Simulation summary

Pd5GeAs (space group P4/mmm) was studied in r2SCAN meta-GGA, where its unscreened plasma energy of free electrons equals 4.04 eV, its least unscreened plasma energy over polarisations equals 3.89 eV, its plasmonic quality −ε1/ε2 at 633 nm equals 0.29, its sunlight absorbed by an opaque piece equals 39 %, its daylight through a 10 nm film equals 20 % and its width of hyperbolic range equals 0.00 eV.

PtZn6Ga12 (space group R-3) was studied in r2SCAN meta-GGA, where its unscreened plasma energy of free electrons equals 5.32 eV, its least unscreened plasma energy over polarisations equals 5.00 eV, its lowest plasmon equals 13.47 eV, its plasmonic quality −ε1/ε2 at 633 nm equals 0.73, its sunlight absorbed by an opaque piece equals 21 % and its daylight through a 10 nm film equals 11 %.

CaMgGa4 (space group Immm) was studied in r2SCAN meta-GGA, where its unscreened plasma energy of free electrons equals 4.57 eV, its least unscreened plasma energy over polarisations equals 4.12 eV, its lowest plasmon equals 13.35 eV, its sunlight absorbed by an opaque piece equals 38 %, its daylight through a 10 nm film equals 9 % and its width of hyperbolic range equals 0.00 eV.

SrNi3In2 (space group P6/mmm) was studied in r2SCAN meta-GGA, where its unscreened plasma energy of free electrons equals 4.23 eV, its least unscreened plasma energy over polarisations equals 2.35 eV, its lowest plasmon equals 6.91 eV, its plasmonic quality −ε1/ε2 at 633 nm equals 0.66, its sunlight absorbed by an opaque piece equals 40 % and its daylight through a 10 nm film equals 50 %.

Within r2SCAN meta-GGA, Ti2MnNiRh2Al2 (space group P-4m2) is found to have a unscreened plasma energy of free electrons of 3.19 eV, a least unscreened plasma energy over polarisations of 3.02 eV, a lowest plasmon of 17.60 eV, a sunlight absorbed by an opaque piece of 48 %, a daylight through a 10 nm film of 17 % and a width of hyperbolic range of 0.00 eV.

Within r2SCAN meta-GGA, ZrNi4B4 (space group P42/nmc) is found to have a unscreened plasma energy of free electrons of 4.02 eV, a least unscreened plasma energy over polarisations of 3.58 eV, a lowest plasmon of 20.74 eV, a plasmonic quality −ε1/ε2 at 633 nm of 0.03, a sunlight absorbed by an opaque piece of 44 % and a daylight through a 10 nm film of 27 %.

Within r2SCAN meta-GGA, MgNi7P2 (space group I4/mmm) is found to have a unscreened plasma energy of free electrons of 3.83 eV, a least unscreened plasma energy over polarisations of 3.76 eV, a lowest plasmon of 20.26 eV, a plasmonic quality −ε1/ε2 at 633 nm of 0.34, a sunlight absorbed by an opaque piece of 39 % and a daylight through a 10 nm film of 25 %.

Within r2SCAN meta-GGA, Sc3Ag4Ge2Si2 (space group Immm) is found to have a unscreened plasma energy of free electrons of 2.90 eV, a least unscreened plasma energy over polarisations of 1.96 eV, a lowest plasmon of 14.48 eV, a sunlight absorbed by an opaque piece of 49 %, a daylight through a 10 nm film of 21 % and a width of hyperbolic range of 0.00 eV.

Within r2SCAN meta-GGA, SrInAl (space group Ima2) is found to have a unscreened plasma energy of free electrons of 2.62 eV, a least unscreened plasma energy over polarisations of 2.15 eV, a lowest plasmon of 11.45 eV, a sunlight absorbed by an opaque piece of 42 %, a daylight through a 10 nm film of 14 % and a width of hyperbolic range of 0.00 eV.

Y4Ir7Ge6 (space group Im-3m) was studied in r2SCAN meta-GGA, where its unscreened plasma energy of free electrons equals 2.51 eV, its lowest plasmon equals 17.42 eV, its sunlight absorbed by an opaque piece equals 53 %, its daylight through a 10 nm film equals 17 % and its mean interband ε2 from 800 to 2500 nm equals 12.

CaYTe2 (space group R-3m) was studied in r²SCAN+rVV10, where its unscreened plasma energy of free electrons equals 4.06 eV, its least unscreened plasma energy over polarisations equals 3.31 eV, its lowest plasmon equals 1.63 eV, its interband onset equals 0.89 eV, its width of clear window above plasmon equals 0.27 eV and its sunlight absorbed by an opaque piece equals 62 %.

Within r2SCAN meta-GGA, YMgIn (space group P6_3/mmc) is found to have a unscreened plasma energy of free electrons of 3.14 eV, a least unscreened plasma energy over polarisations of 2.43 eV, a lowest plasmon of 11.91 eV, a sunlight absorbed by an opaque piece of 47 %, a daylight through a 10 nm film of 35 % and a width of hyperbolic range of 0.00 eV.